DFT results

With r2SCAN+rVV10, we obtain for RbLa<sub>4</sub>InTe<sub>4</sub> (133) in C2/m, no. 12 a work function Φ of 3.3 eV.

Calculations on La<sub>2</sub>PdGe (20-1) in P2<sub>1</sub>/m, no. 11 with DFT-r2SCAN yield a work function Φ of 2.6 eV.

With DFT-r2SCAN, we obtain for Sc<sub>4</sub>ZrN<sub>4</sub> (10-14) in R-3m, no. 166 a work function Φ of 2.7 eV.

With DFT-r2SCAN, we obtain for Ti<sub>3</sub>Mo<sub>2</sub>Tc<sub>2</sub> (21-37) in R-3m, no. 166 a work function Φ of 3.9 eV.